Simulation summary

Calculations on the Mg_In defect (next to 2 As and 2 Sb) in In3Al3As4Sb2 in P2 (1 in 6) with WC (remark: doubtful: it includes the strain energy of another functional's geometry) yield a substitution energy E_sub of 0.02 eV. With DFT-HSE06, we obtain for Zn substituting for In (site 2 of 5) in In5Al2P7 in P1 (1 in 10) a substitution energy E_sub of 1.06 eV.